[r2SCAN+U] Pu2BiRb3O9 (C2): principal component of the electric field gradient at the bismuth site = 34.4 ×10²¹ V/m², asymmetry parameter η of the Bi EFG tensor = 0.98, modulus of the bismuth nuclear quadrupole coupling e²Qq/h = 351 MHz, highest-frequency Bi NQR line = 53.7 MHz
[DFT (r2SCAN)] TaScSbO6 (P4_2nm): principal component of the electric field gradient at the scandium site = 2.52 ×10²¹ V/m², asymmetry parameter η of the Sc EFG tensor = 0.15, modulus of the scandium nuclear quadrupole coupling e²Qq/h = 13.4 MHz, highest-frequency Sc NQR line = 2.87 MHz, principal component of the electric field gradient at the tantalum site = -19.7 ×10²¹ V/m², asymmetry parameter η of the Ta EFG tensor = 0.46
[DFT (r2SCAN)] Pd2MgSb (P4/mmm): principal component of the electric field gradient at the magnesium site = -1.26 ×10²¹ V/m², asymmetry parameter η of the Mg EFG tensor = 0.00, modulus of the magnesium nuclear quadrupole coupling e²Qq/h = 6.08 MHz, highest-frequency Mg NQR line = 1.83 MHz, principal component of the electric field gradient at the palladium site = 4.86 ×10²¹ V/m², asymmetry parameter η of the Pd EFG tensor = 0.36
[DFT (r2SCAN)] Al2PdCo (P4/mmm): principal component of the electric field gradient at the cobalt site = 0.92 ×10²¹ V/m², asymmetry parameter η of the Co EFG tensor = 0.00, modulus of the cobalt nuclear quadrupole coupling e²Qq/h = 9.33 MHz, highest-frequency Co NQR line = 2.00 MHz, principal component of the electric field gradient at the palladium site = -1.86 ×10²¹ V/m², asymmetry parameter η of the Pd EFG tensor = 0.00
[DFT (r2SCAN)] Ga2ZnPt2Y (P-3m1): principal component of the electric field gradient at the yttrium site = -2.45 ×10²¹ V/m², asymmetry parameter η of the Y EFG tensor = 0.00, principal component of the electric field gradient at the zinc site = 0.71 ×10²¹ V/m², asymmetry parameter η of the Zn EFG tensor = 0.00, modulus of the zinc nuclear quadrupole coupling e²Qq/h = 2.09 MHz, highest-frequency Zn NQR line = 0.627 MHz
[DFT (r2SCAN)] ScRuAl (Pnma): principal component of the electric field gradient at the scandium site = 1.58 ×10²¹ V/m², asymmetry parameter η of the Sc EFG tensor = 0.15, modulus of the scandium nuclear quadrupole coupling e²Qq/h = 8.41 MHz, highest-frequency Sc NQR line = 1.80 MHz, principal component of the electric field gradient at the ruthenium site = -6.29 ×10²¹ V/m², asymmetry parameter η of the Ru EFG tensor = 0.29
[DFT (r2SCAN)] SnGa2Ag3 (Cmcm): principal component of the electric field gradient at the gallium site = -6.64 ×10²¹ V/m², asymmetry parameter η of the Ga EFG tensor = 0.47, modulus of the gallium nuclear quadrupole coupling e²Qq/h = 27.5 MHz, highest-frequency Ga NQR line = 14.2 MHz, principal component of the electric field gradient at the tin site = -8.20 ×10²¹ V/m², asymmetry parameter η of the Sn EFG tensor = 0.45
[DFT (r2SCAN)] Y3LaN4 (P2/c): principal component of the electric field gradient at the lanthanum site = 3.54 ×10²¹ V/m², asymmetry parameter η of the La EFG tensor = 0.10, modulus of the lanthanum nuclear quadrupole coupling e²Qq/h = 17.6 MHz, highest-frequency La NQR line = 3.77 MHz
[DFT (r2SCAN)] Au3Ca3Ge (C2/m): principal component of the electric field gradient at the germanium site = 6.17 ×10²¹ V/m², asymmetry parameter η of the Ge EFG tensor = 0.23, modulus of the germanium nuclear quadrupole coupling e²Qq/h = 29.2 MHz, highest-frequency Ge NQR line = 4.85 MHz
[DFT (r2SCAN)] CoMg2B6 (Pbam): principal component of the electric field gradient at the cobalt site = 7.77 ×10²¹ V/m², asymmetry parameter η of the Co EFG tensor = 0.27, modulus of the cobalt nuclear quadrupole coupling e²Qq/h = 78.9 MHz, highest-frequency Co NQR line = 16.8 MHz
[DFT (r2SCAN)] ZrPdLa2S5 (Cmc2_1): principal component of the electric field gradient at the zirconium site = -7.04 ×10²¹ V/m², asymmetry parameter η of the Zr EFG tensor = 0.70, modulus of the zirconium nuclear quadrupole coupling e²Qq/h = 30.0 MHz, highest-frequency Zr NQR line = 8.33 MHz
[DFT (r2SCAN)] PtMo2Ti3 (P4/mmm): principal component of the electric field gradient at the molybdenum site = 3.52 ×10²¹ V/m², asymmetry parameter η of the Mo EFG tensor = 0.00, modulus of the molybdenum nuclear quadrupole coupling e²Qq/h = 1.87 MHz, highest-frequency Mo NQR line = 0.562 MHz
[r2SCAN+U] TiCr2BiO8 (Cmmm): principal component of the electric field gradient at the bismuth site = -19.4 ×10²¹ V/m², asymmetry parameter η of the Bi EFG tensor = 0.98, modulus of the bismuth nuclear quadrupole coupling e²Qq/h = 198 MHz, highest-frequency Bi NQR line = 30.3 MHz, principal component of the electric field gradient at the chromium site = -2.59 ×10²¹ V/m², asymmetry parameter η of the Cr EFG tensor = 0.21
[DFT (r2SCAN)] FeHfB2 (Pnma): principal component of the electric field gradient at the hafnium site = -4.88 ×10²¹ V/m², asymmetry parameter η of the Hf EFG tensor = 0.98, modulus of the hafnium nuclear quadrupole coupling e²Qq/h = 398 MHz, highest-frequency Hf NQR line = 76.4 MHz, principal component of the electric field gradient at the iron site = 4.38 ×10²¹ V/m², asymmetry parameter η of the Fe EFG tensor = 0.37
[DFT (r2SCAN)] Bi2Pd9V (P4/mmm): principal component of the electric field gradient at the vanadium site = -2.25 ×10²¹ V/m², asymmetry parameter η of the V EFG tensor = 0.00, modulus of the vanadium nuclear quadrupole coupling e²Qq/h = 2.83 MHz, highest-frequency V NQR line = 0.606 MHz, principal component of the electric field gradient at the bismuth site = 4.32 ×10²¹ V/m², asymmetry parameter η of the Bi EFG tensor = 0.00
[r2SCAN+rVV10] PdBa4 (I4/mmm): principal component of the electric field gradient at the palladium site = 2.16 ×10²¹ V/m², asymmetry parameter η of the Pd EFG tensor = 0.00, modulus of the palladium nuclear quadrupole coupling e²Qq/h = 34.5 MHz, highest-frequency Pd NQR line = 10.3 MHz